Computed values

crystal, method, remark, 0 K dissociation energy [eV]
gas-phase dissociation ScH(NHMe)2⁻ → Sc(NHMe)2 + H⁻, ωB97M-V//ωB97X-D3(BJ), not checked against measurements, 2.63
gas-phase reaction WOF⁻ → WO⁻ + F, ωB97M-V//ωB97X-D3(BJ), not checked against measurements; a ground state's spin is unsure, 6.72